amorphous Ir₄₅Ta₅₅ with one Ir atom replaced by In, mean over sites by PBEsol on r²SCAN geometries (remark: not checked against measurements; a learned potential made the glass; only 2 sites gave a value; sites were chosen for an easy hop of the host's atom) => Eb(solute–V_Ir), neighbouring pair, positive for attraction -0.02 eV
initially bare Cu(111), then modified (added N: 13.7 per nm²), recoil ejection of N from the surface, kick along the outward normal to the N atom, which has 4 N-Cu bonds to the surface and is outermost, 0.66 nm² cell at 0 K, one trajectory after a recoil of 6.271 eV by r²SCAN molecular dynamics (remark: may be off, as the trajectory didn't conserve energy well) => rise in potential energy 93.74 fs into the simulation 5.60 eV
CaF₂ (Fm3̄m, No. 225), interstitial vanadium, in the lowest form on its migration path by r²SCAN (remark: depends on the cell's size; the supercell may bias an open shell's anisotropy; not checked against measurements) => minimum principal component of the elastic dipole tensor, charge state +2, Fermi level at the valence band maximum (positive for expansion) 8.9 eV, intermediate principal value of the elastic dipole tensor (positive = expansive) for charge state +2, Fermi level at the VBM 8.9 eV, largest principal value of the elastic dipole tensor in charge state +2 with the Fermi level at the VBM (positive for lattice expansion) 16.4 eV
amorphous In-Ga oxide (In:Ga = 1:5), O atom (bonded to 3 Ga; 2.82 Å from the defect) at an O vacancy (charge +2; the missing O was bonded to 1 In and 2 Ga; nearest metals Ga at 2.2 Å, In at 2.3 Å, Ga at 2.7 Å, Ga at 2.9 Å and Ga at 3.3 Å) by HSE06 on r²SCAN geometries (remark: such values missed their lab check; a learned potential made the glass) => nuclear quadrupole coupling constant C_Q of ¹⁷O 6.12 MHz
4H-SiC, Re_Si defect, 4H polytype, charge 0, spin 1/2, on the hexagonal site of Si, about Cs symmetry, nucleus: C with 3 Si at 1.86 to 1.87 Å and 1 Re at 2.01 Å, 2.01 Å from the atom with the most spin by r²SCAN on HSE06 geometries (remark: a mean over unlike nuclei or directions) => integrated spin magnetization in the atom's Voronoi volume 0.036 electrons
Ta(CH₃)₃Cl₂* → Ta(CH₃)₂Cl₂* + CH₃* on Ta-precovered, Al-terminated Al₃Ta(110) (17.9 Ta/nm²), 1.4 nm² cell by RPBE//rev-vdW-DF2 (remark: it may split as it lands; DFT didn't follow the whole path; further bonds break past the saddle) => activation energy from the adsorbed reactant 0.32 eV
theta-Al₂O₃, Hf_Al defect, on the Al site with 6 O neighbours at a mean 1.93 Å, net spin 1 μB at charge 0 and 0 μB at charge -1 by HISS + one-dimensional multiphonon theory with HSE06 coupling (remark: such values missed their lab check badly, and real capture can be far faster) => electron capture cross section by direct multiphonon emission at 300 K for the defect in charge state 0 9.7e-15 cm²
Ba-substituted Pbca HfO₂ (antipolar orthorhombic), Ba/(all cations) = 6.25%, compensating O vacancy site fraction = 3.12%, clamped to the polar phase's (111) plane at 0% biaxial strain, in its own lowest orientation, one quasi-random Hf30Ba2O62 cell by r²SCAN+rVV10 (remark: not checked against measurements) => ΔE relative to the polar Pca2_1 film -26.9 meV per formula unit